Simulation summary

DFT-LDA gives the point defect W_Ga in WZ gallium arsenide (1 in 24) (remark: doubtful: the moment doesn't fit the electron count, so bands are partly filled on this k-mesh) a cell spin magnetic moment of 1.249 μ_B and a maximum local spin moment of 0.711 μ_B.
r²SCAN predicts that U2PN2 (space group P-3m1) has a theoretical bandgap energy of 0.00 eV.
r²SCAN gives Cs2IrOCl5(001) (space group Cmcm) (12.9 Å film) a conduction band minimum below the vacuum level of 5.13 eV.
GGA-PBEsol gives Sr2Ba3CdPb2Te8 (space group C2/m) a me* of 0.16 m_e.
DFT-LDA predicts that K2MgCoH6(11-20) (space group P-3m1) (8.6 Å film) has a density of states within about 0.2 eV of the Fermi energy of 0.336 states/eV per atom.
GGA-PBEsol predicts that Mg2IrAl3(10-10) (space group P63/mmc) (4.5 Å film) has a surface energy σ of 1.12 J/m^2.
HSE predicts that YAgPb2S4 (space group P2/m) has a theoretical bandgap energy of 1.71 eV.
HISS predicts that BaAg2Te2(010) (space group Pnma) (4.6 Å film) has a theoretical direct gap Eg,dir of 2.462 eV.
GGA-PBEsol gives the (100) surface of Ca3Ir2B (space group C2/c) (9.0 Å film) an E_vac − EF of 3.17 eV.
r²SCAN gives Pt substituting for Ni (site 3 of 3) in Fe4RhNi3 (space group Pmma) (1 in 12) a density of states within about 0.4 eV of the Fermi energy of 0.750 states/eV per atom, an electron spin polarization in an energy window around EF of -55.94 %, a cell spin magnetic moment of 56.19 μ_B and a maximum local spin moment of 3.012 μ_B.
r²SCAN gives a sheet of BiSbSeTe2 a conduction band minimum below the vacuum level of 4.40 eV.
mBEEF gives the neutral point defect V_Nb (next to 3 C and 3 N) in TaNb3C2N2 (space group P-6m2) (32-atom cell) a density of states within about 0.4 eV of the Fermi energy of 0.316 states/eV per atom.